Computed values

monoclinic HfO2 (space group P21/c), Nb on Hf's site next to interstitial H, charge +1, spin 1/2, about C1 symmetry, nucleus: Hf with 7 O at 2.04 to 2.24 Å, 3.52 Å from the atom with the most spin by r²SCAN on HSE06 geometries (remark: hardly checked against measurements for such a metal; the isotropic part lacks core polarization) → A_iso(¹⁷⁷Hf) 11.6 MHz, axial part (A∥ − A_iso)/2 of the ¹⁷⁷Hf hyperfine tensor 0.43 MHz